Simulation summary

Compound & Space group & Theory & Volume [Å³/atom] \\
\hline
GaLiKCsF6 & F-43m, cubic & PBEsol & 14.1 \\